compound  space group  case  method  remark  theoretical Eg^dir [eV]
monoclinic AgCuGa2Te3S  Cm  (001) in-plane biaxial strain of +1.5%  HSE06  -  0.526
cubic ZrPdGe  F-43m  lattice fixed to that of TiPdGe  HSE06  -  1.769
orthorhombic MgNiTh2N4  Pmm2  [001]–[100] shear strain: +3%  HSE06  doubtful  0.874
Sc2Ge2Se7  C2/m  -  mTASK  -  0.838
orthorhombic AgSbSe2  Pnma  -  HSE06  -  1.589
InAl2P2As  I-4m2  -  LDA  -  1.579
tetragonal SiBr4  I-42m  -  HSE06+D3  -  5.762
tetragonal MoSnS4  I-4  lattice fixed to that of HfSnS4  rSCAN  -  0.322
K2NaInI4  P2/m  -  HSE06  -  3.579
rhombohedral CsKSe6At2  R3  -  r2SCAN+D3(BJ)-ATM+SOC  -  1.166
AlSe  R-3m  on the lattice of AlTe  LDA  -  0.524
SnBrI3  P21  at 4 GPa  rVV10  -  0.947
rhombohedral LiSr2O6I  R-3  -  MN15  -  6.567
orthorhombic Ca5Se4Te  Immm  -  DD-r2SCANH  -  3.416
monoclinic Li3PSe3S  Cm  -  HSE06  -  3.112
orthorhombic ScZnRhO4  Imma  +1.5% biaxial strain in (100), no Poisson relaxation  LDA+U  -  0.497